Computed values

Task: estimate the DFT-r2SCAN result for monoclinic Ge<sub>5</sub>SSi<sub>6</sub> [Cm] (close pair) (remark: doubtful).
Answer: energy of the pair relative to the two isolated defects -1.339 eV

Q: What does optB88-vdW give for tetragonal AuNb<sub>8</sub>(100) [I4/mmm] (9.7 Å film)?
A: The work function φ is 4.03 eV.

Task: estimate the PET-OMat-S (machine-learned potential) result for hexagonal NbPdSi(10-10) [P-62m] (14.8 Å film).
Answer: surface energy γ 2.02 J m⁻²

Task: estimate the HSE12s+SOC result for hexagonal Nb<sub>3</sub>Ta<sub>4</sub> [P6/mmm].
Answer: calculated electronic band gap 0.00 eV

Task: estimate the DFT-HSE06 result for the (001) surface of BiGaO3 [Pnma] (10.8 Å film) (remark: doubtful: the cells may differ in a second way, such as a distortion that only some of them made, so their differences needn't come from the stated change).
Answer: calculated electronic band gap 3.65 eV

Q: What does DFT-r2SCAN give for a neutral vacant fluorine site (site 3 of 6) in triclinic CuF<sub>11</sub>NaZr<sub>2</sub> [P-1] (30-atom cell) (remark: doubtful)?
A: The net spin magnetic moment per cell is 0.160 μ_B and the highest spin magnetic moment among all atomic sites is 0.510 μ_B.

Task: estimate the DFT-PBEsol result for neutral antisite gallium on the aluminum sublattice in tetragonal Al<sub>2</sub>GaIn<sub>2</sub>N<sub>5</sub> [I-4m2] (50-atom cell, from the pure elements).
Answer: formation enthalpy 1.71 eV

Q: What does EAM (force field) give for trigonal Co<sub>3</sub>FeNi<sub>2</sub> [P3m1]?
A: The average volume per atom is 11.1 Å^3/atom.